crystal & space group & method & direction-averaged hole mass m$_{h}$ (harmonic mean) [mₑ] & arithmetic mean of the Voigt and Reuss shear moduli [GPa] & E$_{Hill}$ [GPa] & stiffness matrix element C11 [GPa] & stiffness matrix element C12 [GPa] \\
\hline
tetragonal NaGaGeSe$_{4}$ & I-4 & PBEsol & 1.191 & 9.99 & 25.87 & 40.45 & 11.29 \\